Calculated properties

Within PBEsol, CsRbBr2F4 (R-3m, #166) is found to have a hole effective mass mh* harmonically averaged over directions of 2.268 m0, a Hill shear modulus of 5.89 GPa, a polycrystalline Young's modulus (Hill) of 15.97 GPa, a C11 of 20.87 GPa and a C12 of 13.81 GPa.
Ca3In3Si2TaO14 (P321) was studied in r²SCAN (remark: doubtful), where its hole effective mass mh* harmonically averaged over directions equals 4.084 m0.
Within r²SCAN, SbVO4 (I41/a) is found to have a hole effective mass mh* harmonically averaged over directions of 0.831 m0 and a median optical transition energy of 4.251 eV.
Within PBEsol, Ag3P (Pm-3m, #221) is found to have a hole effective mass mh* harmonically averaged over directions of 0.606 m0, a C11 of 142.9 GPa, a C12 of 11.62 GPa and a C44 of -1.65 GPa.
YGaH6 (Fm-3m, #225) was studied in PBEsol (remark: doubtful), where its hole effective mass mh* harmonically averaged over directions equals 0.478 m0.
Within r2SCAN+D4, C4H5BrN2O (P-1, #2) (at a pressure of 2 GPa) is found to have a hole effective mass mh* harmonically averaged over directions of 2.614 m0.
C4H8N2O2Se (P-1, #2) was studied in LDA, where its hole effective mass mh* harmonically averaged over directions equals 3.607 m0.
CdBe2S3 (Cc, #9) was studied in PBEsol, where its hole effective mass mh* harmonically averaged over directions equals 0.574 m0 and its median optical transition energy equals 6.507 eV.
Na2ScSbTe4 (P2/m, #10) was studied in PBEsol, where its hole effective mass mh* harmonically averaged over directions equals 0.252 m0, its Hill shear modulus equals 19.34 GPa, its polycrystalline Young's modulus (Hill) equals 48.54 GPa, its polycrystalline Poisson's ratio ν (Hill average) equals 0.255 and its speed of sound (longitudinal, polycrystalline) equals 3.406 km/s.
C4H8Cl2N8Zn (P21/c) (at 1.5 GPa) was studied in LDA (remark: doubtful), where its hole effective mass mh* harmonically averaged over directions equals 7.180 m0.
KNaTlPO4 (I-4, #82) was studied in WC (remark: doubtful), where its hole effective mass mh* harmonically averaged over directions equals 1.260 m0.
Within r2SCAN+D3(BJ), C4H5BrClN3 (P-1, #2) (remark: doubtful) is found to have a hole effective mass mh* harmonically averaged over directions of 1.629 m0.